Simulation summary

We ran r²SCAN on Pd4ZnAl3 (R-3m, #166) and found that its average atomic basin volume of palladium from Bader analysis is 20.5 Å^3, its average atomic basin volume of zinc from Bader analysis is 11.3 Å^3 and its average atomic basin volume of aluminum from Bader analysis is 6.6 Å^3.
We ran r²SCAN on SrAu4Sn12 (Im-3, #204) and found that its real permittivity ε′ at 633 nm is -12 and its ε2 at 633 nm is 34.